First-principles data

Ca2SnSe4 (010) surface [Pbam], 17.5 Å film
functional: HSE06
E_vac − E_VBM: 5.64 eV

Ge3N4, (0001)-oriented film, about 8 Å thick, with Sb for the outermost N
functional: GGA-PBEsol
E_vac − E_VBM: 5.16 eV

double perovskite Sc2MnNiO6 (010) surface, 10.7 Å film
functional: HSE06
remark: not the ground state
E_vac − E_VBM: 6.89 eV

CaLa2HfO6 [P21/c], (010) surface, 11.9 Å film
functional: r²SCAN
E_vac − E_VBM: 5.55 eV

Ga4BAs4Sb (11-20) surface [R3m], 7.9 Å film
functional: HISS
E_vac − E_VBM: 5.48 eV

BeGeN2 [Pna21], (100) surface, 12.9 Å film
functional: HSE06
E_vac − E_VBM: 6.19 eV

Ba2PI (11-20) surface [R-3m], 4.7 Å film
functional: HSE12+SOC
E_vac − E_VBM: 3.58 eV

Fr4RbBr5 (100) surface [Immm], 10.2 Å film
functional: HSEsol
E_vac − E_VBM: 6.08 eV